Simulation summary

Q: What does r2SCAN give for a Ga atom (bonded to 5 O; 3.92 Å from the defect) at an O vacancy (charge +2; the missing O was bonded to 2 In and 1 Ga; nearest metals In at 2.3 Å, Ga at 2.9 Å, In at 3.0 Å, Ga at 3.7 Å and Ga at 3.8 Å) in amorphous InGaZnO4 (remark: such values missed their lab check; a learned potential made the glass)?
A: The ⁷¹Ga quadrupolar coupling constant C_Q is 18.1 MHz and the quadrupolar asymmetry parameter ηQ is 0.35.

Task: estimate the r2SCAN result for a Ga atom (bonded to 5 O at 1.88 to 2.09 Å) in amorphous In-Ga-Zn oxide (In:Ga:Zn = 2:2:1) (defect-free, quenched sample 1) (remark: such values missed their lab check; a learned potential made the glass).
Answer: ⁷¹Ga quadrupolar coupling constant C_Q -6.5 MHz and quadrupolar asymmetry parameter ηQ 0.42

Task: estimate the r2SCAN with semicore states result for a Ga atom (bonded to 4 O at 1.80 to 1.90 Å) in amorphous Ga2O3 (undefected host, quenched structure no. 1) (remark: such values missed their lab check; a learned potential made the glass; the sign means little, as η is near 1).
Answer: ⁷¹Ga quadrupolar coupling constant C_Q -22.1 MHz

Q: What does r2SCAN give for a Ga atom (bonded to 4 O; 3.94 Å from the defect) at an O vacancy holding one H (charge +1; as H on metal; the missing O was bonded to 3 Ga; nearest metals Ga at 1.8 Å, Ga at 2.0 Å, Ga at 2.3 Å, Ga at 3.3 Å and Zn at 3.4 Å) in gallium zinc oxide (amorphous, 2 Ga per 1 Zn) (remark: such values missed their lab check; a learned potential made the glass)?
A: The ⁷¹Ga quadrupolar coupling constant C_Q is 11.6 MHz and the quadrupolar asymmetry parameter ηQ is 0.36.

Q: What does HSE06 on r2SCAN geometries give for a Ga atom (with a share of the trapped electrons; neighbours O at 1.83, 1.89 and 1.91 Å; nearest metal In at 2.92 Å; 1.68 Å from the defect) at an O vacancy (charge 0; the missing O was bonded to 1 In and 2 Ga; nearest metals In at 1.6 Å, Ga at 1.7 Å, Ga at 2.9 Å, In at 3.1 Å and Zn at 3.4 Å) in amorphous InGaZnO_x (In/Ga/Zn molar ratio 1/2/1) (remark: such values missed their lab check; a learned potential made the glass; includes a lasting rearrangement of the glass)?
A: The ⁷¹Ga quadrupolar coupling constant C_Q is 21.0 MHz and the quadrupolar asymmetry parameter ηQ is 0.69.

Task: estimate the HSE06 on r2SCAN geometries result for a Ga atom (bonded to 4 O; 3.45 Å from the defect) at interstitial H (charge -1; as a hydroxyl; nearest metals Ga at 2.4 Å, Ga at 2.5 Å, Ga at 2.5 Å, Ga at 2.7 Å and In at 3.3 Å) in amorphous InGaZnO_x (In/Ga/Zn molar ratio 1/3/2) (remark: such values missed their lab check; a learned potential made the glass; it may ionize in a larger cell; metals trap two of the electrons, and in HSE06 such forms are almost never as stable as charge +1).
Answer: ⁷¹Ga quadrupolar coupling constant C_Q 18.3 MHz